First-principles data

compound  method  calculated maximum gap around the Fermi energy [eV]  calculated occupied-unoccupied gap [eV]
Sr2PbO4-type Cd2SnO4  HSE06 hybrid DFT  1.847  1.847